First-principles data

Within DFT (LDA), a neutral vacant Mg site (Vac_Mg) in antifluorite SnMg2 (No. 225) (24-atom cell) (remark: doubtful) is found to have a DOS within ~0.4 eV of E_F of 0.245 states/eV per atom. Within r2SCAN+D3(BJ), a neutral vacant P site (Vac_P) in In4N2PSb (No. 1) (32-atom cell) is found to have a DOS within ~0.4 eV of E_F of 0.130 states/eV per atom.